Calculated properties

Q: What does r2SCAN meta-GGA give for Ba8In (I4/mmm)?
A: The V/N is 59 A^3/atom.

Task: estimate the r2SCAN meta-GGA result for Li2CaPuS4 (I-4m2).
Answer: V/N 21 A^3/atom

Q: What does r2SCAN meta-GGA give for Hf2Co2Ni (Immm)?
A: The V/N is 15 A^3/atom.

Task: estimate the r2SCAN+rVV10 result for RbLiSnAs2 (C2/m).
Answer: V/N 29 A^3/atom

Task: estimate the r2SCAN meta-GGA result for Ca3Al2TiO8 (P21).
Answer: V/N 11 A^3/atom

Q: What does r2SCAN meta-GGA give for ZrCoCuSi2 (I-4m2)?
A: The V/N is 14 A^3/atom.

Q: What does r2SCAN meta-GGA give for TiIrPtZn (F-43m)?
A: The V/N is 15 A^3/atom.

Task: estimate the r2SCAN meta-GGA result for Y6CuZn5 (Immm).
Answer: V/N 22 A^3/atom

Q: What does r2SCAN meta-GGA give for GaZrTe (P4/nmm)?
A: The V/N is 22 A^3/atom.

Task: estimate the r2SCAN meta-GGA result for LaAu2InSi (P4/nmm).
Answer: V/N 22 A^3/atom

Task: estimate the r2SCAN meta-GGA result for L21 Ru2MnSi.
Answer: V/N 13 A^3/atom

Task: estimate the r2SCAN+rVV10 result for Cs2TeS (Pnma).
Answer: V/N 40 A^3/atom